Computed values

crystal; space group; system; theory; remark; ΔH_f [eV atom⁻¹]; expt.
W3VSi8; C2/m; -; LAK; doubtful: it includes the strain energy of another functional's geometry; -0.25; -
LiBiO3; R-3; -; r2SCAN; doubtful: it includes the strain energy of another functional's geometry; -1.32; -
Ru2Pt; Immm; -; PET-OMat-S (machine-learned potential); -; 0.02; -
α-tin(II) oxide; -; P4/nmm before relaxation; rev-vdW-DF2; -; -1.45; formation enthalpy = -280.7 kJ/mol (298 K)